DFT results

Formula & Symmetry & Case & Theory & Result \\
\hline
TiN (titanium nitride) & Fm$\bar{3}$m & [100] compression with full transverse and shear relaxation & DFT-PBEsol & true stress in compression at 12% strain 142.3 GPa \\
Si$_{3}$N$_{4}$ (silicon nitride) & P6$_{3}$/m & β-Si$_{3}$N$_{4}$ prototype, compression ∥ [2$\bar{1}$$\bar{1}$0], all other σ$_{ij}$ = 0 & DFT-PBEsol & true stress in compression at 0.8% strain 2.46 GPa; true stress in compression at 2% strain 6.12 GPa; true stress in compression at 4% strain 11.9 GPa; true stress in compression at 6% strain 17.2 GPa; true stress in compression at 8% strain 21.9 GPa; true stress in compression at 10% strain 26.1 GPa \\
Ge (germanium) & Fd$\bar{3}$m & [100] compression with full transverse and shear relaxation & DFT-PBEsol & true stress in compression at 12% strain 7.26 GPa; true stress in compression at 14% strain 7.47 GPa; true stress in compression at 16% strain 7.49 GPa; true stress in compression at 18% strain 7.38 GPa; true stress in compression at 20% strain 7.01 GPa \\